Computed values

AuLaO3(100) (No. 11), 7.6 Å thick film / HSEsol / ionization potential 5.2 eV